Computed values

HfNbMn₂(110) surface (Fm3̄m, No. 225), 6.5 Å film; SevenNet-0 (machine-learned potential); surface energy 2.49 J/m2
SnTe₂(112̄0) surface (P3̄m1, No. 164), 10.7 Å film; HSE06 (remark: doubtful: it includes the strain energy of another functional's geometry); surface energy 0.31 J/m2
Au2Ag3 (Immm), (001) surface, 7.2 Å film; EAM (force field); surface energy 0.99 J/m2
Fe6Co (R-3), (11-20) surface, 10.5 Å film; LDA (remark: doubtful: it includes the strain energy of another functional's geometry); surface energy 3.69 J/m2